| Formula | Space group | Theory | Remark | Calculated offset of the lowest direct gap above the band gap from the TASK meta-GGA [eV] |
|---|---|---|---|---|
| DyAlCO | P6_3mc, no. 186 | TASK | 4f levels left out | 0.90 |
| Ra2CaO3 | P-3m1, no. 164 | TASK | - | 0.13 |